First-principles data

crystal  case  theory  remark  result
an O vacancy with added S near the interface of amorphous Al2O3 on amorphous InGa3Zn2O8  0.3 Å into the amorphous InGa3Zn2O8 from interface 1  DFT-HSE06  one site in one model; includes a wider rearrangement of the stack; a lower structure may be missing; the passivant doesn't stay bonded at the defect; an unsure charge correction; its depth differs with its charge; not checked against measurements  passivation reaction energy (negative if exothermic) exchanging atoms with orthorhombic S8 (Fermi level at mid-gap of amorphous InGa3Zn2O8) -1.43 eV; passivation reaction energy (negative if exothermic) from H2S, releasing H2 (Fermi level at mid-gap of amorphous InGa3Zn2O8) -1.00 eV
near-interface Si dangling bond (back-bonds: 2 Si, 1 O) + S, HfO<sub>2</sub>/SiO<sub>2</sub>/Si(001)  at a depth of 0.5 Å in Si, measured from interface 4 between its lower (001) face and SiO<sub>2</sub>  DFT-r2SCAN  one site in one model; the site was built around H, so may be tight; a lower structure may be missing; its depth differs with its charge; not checked against measurements  passivation reaction energy (negative if exothermic) exchanging atoms with orthorhombic S8 (Fermi level at mid-gap of Si) -1.50 eV; passivation reaction energy (negative if exothermic) from H2S, releasing H2 (Fermi level at mid-gap of Si) -1.22 eV
Ga dangling bond (backed by two As and one O) with an added S near the Al<sub>2</sub>O<sub>3</sub>/cation-terminated In<sub>0.5</sub>Ga<sub>0.5</sub>As(001) interface  interface 1 (cation-terminated upper (001) face of In<sub>0.5</sub>Ga<sub>0.5</sub>As under Al<sub>2</sub>O<sub>3</sub>), 0.4 Å into In<sub>0.5</sub>Ga<sub>0.5</sub>As  DFT-HSE06  one site in one model; the site was built around H, so may be tight; a lower structure may be missing; the passivant also bonds to other atoms; not checked against measurements  passivation reaction energy (negative if exothermic) exchanging atoms with orthorhombic S8 (Fermi level at mid-gap of In0.5Ga0.5As) -0.55 eV; passivation reaction energy (negative if exothermic) from H2S, releasing H2 (Fermi level at mid-gap of In0.5Ga0.5As) -0.12 eV
S at a regular Si–Si bond near the interface of SiO<sub>2</sub> on Si<sub>0.5</sub>Ge<sub>0.5</sub>(001) held at the Si lattice constant by strain  located in Si<sub>0.5</sub>Ge<sub>0.5</sub>, interface 1 at a distance of 1.6 Å  DFT-r2SCAN  one site in one model; not checked against measurements  passivation reaction energy (negative if exothermic) exchanging atoms with orthorhombic S8 (Fermi level at mid-gap of Si0.5Ge0.5) -0.76 eV; passivation reaction energy (negative if exothermic) from H2S, releasing H2 (Fermi level at mid-gap of Si0.5Ge0.5) -0.48 eV
an O vacancy with added S near the interface of Al2O3 on GaN(0001)  0.8 Å into the amorphous Al2O3 from interface 1, the Ga face, (0001), of GaN against Al2O3  DFT-HSE06  one site in one model; a lower structure may be missing; not checked against measurements  passivation reaction energy (negative if exothermic) exchanging atoms with orthorhombic S8 (Fermi level at mid-gap of GaN) -0.77 eV; passivation reaction energy (negative if exothermic) from H2S, releasing H2 (Fermi level at mid-gap of GaN) -0.34 eV